Computed values

## hexagonal Ti3IrPdIn3 (space group #174), substitutional zirconium on the titanium site (Zr_Ti), 1/9 substitution
r²SCAN results
density of states within about 0.4 eV of the Fermi energy: 0.616 states/eV per atom